Simulation summary

Q: What does DFT (r2SCAN) give for NiTi4S8 (space group R-3m, no. 166)?
A: The magnetization is 0.016 T and the degree of spin polarisation at the Fermi energy is -49 %.

Task: estimate the r2SCAN shifted to the HSE06 gap result for La2TeO5 (space group P21/c).
Answer: 589 nm refractive index for polarization 35° off the c-axis 2.08, RI at 589 nm (along b) 2.12 and refractive index for 589 nm light polarised at an angle of 45° to the a-axis 2.20

Task: estimate the DFT (r2SCAN) result for TaNi3S4 (space group P-43m, no. 215).
Answer: formation energy from the elements -0.64 eV per atom

Task: estimate the r2SCAN+U result for CaCoF5 (space group C2/m).
Answer: magnetization M 0.00 μB/atom